Simulation summary

Crystal; Case; Method; Remark; Result
a-SiC:H with 42 at.% H (modeled as Si40C44H60); reaction Si-C + HBr → Si-Br + H-C of one molecule with one Si-C bond, at one 1.88 Å bond picked as typical, with the attacked Si bonded to 4 C, and the leaving C to 2 H and 2 Si at angles of 107°, 108° and 111° to the bond; PBE0-D3(BJ) on r2SCAN+rVV10 geometries; "barely checked against measurements; the glass is a bond-switching model; probably about 0.2 eV too low, to judge by coupled cluster on molecules; a higher saddle may lie on the way"; "transition-state energy (relative to the free gas and the empty glass) 1.90 eV; activation barrier (from the molecule's lowest state beside the bond) 2.27 eV"
the second intermediate in the aqueous cleavage of the Si-N bond of SiF3-N(CH3)SiH3 (a cluster model of SiCN) by OH⁻; "3 further explicit waters, etchant at 1 mol/L, associative path; at this point: adduct"; ωB97M-V/SMD//B3LYP-D4; -; "Si-N Wiberg bond order (bond to the leaving group) 0.40; intrinsic atomic orbital charge on the central Si 1.98 e; intrinsic atomic orbital charge on the leaving N -0.80 e; Si-O Wiberg bond order (new bond) 0.85"
SiHCl2/iPr-amd-covered CoSi2(111) (Si-terminated, 1.3 iPr-amd/nm²); 1.49 nm² cell, iPr-amd: N,N'-diisopropylacetamidinate; r2SCAN+rVV10//rev-vdW-DF2; "the same calculation in rev-vdW-DF2 missed its lab check on clean surfaces; the clean surface's cell may differ in width"; change in adsorption energy from the clean surface (positive if weaker) -0.25 eV
clean Mo(110); "band of the antisymmetric Mo-B stretch of B bonded to four Mo (mixed with the antisymmetric stretch of H bonded to B and Mo; one mode per cell) at the reacting site after the step BH3 → BH2* + H*, 1.1 nm² cell"; rev-vdW-DF2; "not checked against measurements; the product may have lower forms"; infrared intensity (per cell, field normal to the surface) 0.0 km/mol
bare Pt(111); "reaction F* + H* → HF (ligand's removal by adsorbed hydrogen; following HF → F* + H*), 1.07 nm² cell"; r2SCAN+rVV10; "not checked against measurements; its electronic state is in doubt"; "reaction energy (to the separated products) -0.14 eV; reaction energy (to the adsorbed products, before desorption) -0.38 eV; desorption energy of the gaseous product 0.24 eV"
amorphous Sc2O3; one triplet O2 molecule, at one cell's bottleneck, centred 1.96 Å from the nearest atom of the undisturbed glass, closest contact O to O 2.02 Å; r2SCAN on r2SCAN+rVV10 geometries; "not checked against measurements; a learned potential made the glass; bonds of the glass change; the search can miss sites where the gas takes an electron or reacts; for the intact gas, which may also react with the glass; the gas is partly an ion, which semilocal DFT favours; some of the gas's spin passes to the glass; a lower path may be missing"; "barrier to permeation (highest point of the easiest path through the glass, relative to the free gas) 4.47 eV; barrier to diffusion (highest point of the easiest path through the glass, relative to the lowest site) 2.80 eV"
dangling bond of N3≡Ga• type near the SiO2 interface with both polar faces of GaN; 0.7 Å into the GaN from interface 1, the Ga face, (0001), of GaN against SiO2, total charge 0, reaction: among the atoms of Ga-H + NH3, a step that breaks Ga-H and N-H and forms Ga-N and H-H; DFT (r2SCAN); "one path at one site in one model; not checked against measurements"; "energy of the initial state relative to the neutral passivated site alone and NH3 in the gas -1.57 eV; energy of the final state relative to the neutral passivated site alone and NH3 in the gas -0.35 eV"
low-density amorphous structure of InGaZnO4 at 5.53 grams per cubic centimetre; "O atom (of a hydroxyl; neighbours Ga at 1.92 Å (which has 5 O), Zn at 2.09 Å (4 O), Zn at 2.13 Å (4 O); H at 0.979 Å; 0.98 Å from the defect) at interstitial H (charge +1; as a hydroxyl; nearest metals Zn at 2.4 Å, Zn at 2.4 Å, Zn at 2.4 Å, Ga at 2.4 Å and In at 2.7 Å), 1 eV broadening, energy scale calibrated to ZnO's measured peak"; LAK with a full core hole on r2SCAN geometries; "such values missed their lab check; a learned potential made the glass"; "onset of the O K-edge absorption (where the cross-section reaches 0.25 Mb) 534.06 eV; centroid of the O K-edge absorption (over 528 to 548 eV) 539.32 eV; peak energy of the O K-edge absorption (1st of 2 peaks) 537.1 eV; peak energy of the O K-edge absorption (2nd of 2 peaks) 539.4 eV"
reactant complex of the gas-phase ligand exchange Ti(CH3)2Cp2 + AlCl3 → Ti(CH3)Cp2Cl + Al(CH3)Cl2; singlet; PBE0-D3(BJ)//ωB97X-D3(BJ); not checked against measurements; enthalpy at 298 K relative to the separated reactants -102.2 kJ/mol
bond scission in adsorbed SiF2N(CH3)2 yielding SiFN(CH3)2* + F* on the Si/Ti-terminated (131) plane of the C54 polymorph of TiSi2 (Miller indices for a < b < c); -; harmonic transition-state theory on rev-vdW-DF2; this method missed its lab check on barriers; "log10 of the forward rate constant in s⁻¹ (200 °C) 12.2; log10 of the forward rate constant in s⁻¹ (300 °C) 12.4; log10 of the forward rate constant in s⁻¹ (400 °C) 12.4; log10 of the backward rate constant in s⁻¹ (300 °C, per site at unit coverages) 7.8"
the reaction CH2N* → CH2* + N* on Ni/Si-terminated NiSi(010) (axes b < a < c); -; RPBE//rev-vdW-DF2; -; activation barrier from the adsorbed reactant 1.35 eV
protolysis of Al(CH3CH(CH3)O)(CH3)F by HF in the gas phase, giving Al(CH3CH(CH3)O)F2 and CH4; -; ωB97X-D3(BJ); -; "Al-C distance (reacting bond in the first reactant) 1.93 Å; Al-C Mayer bond order (reacting bond in the first reactant) 1.13; Hirshfeld charge on the Al in the first reactant 0.67 e; H-F distance (reacting bond in the second reactant) 0.93 Å; H-F Mayer bond order (reacting bond in the second reactant) 0.97"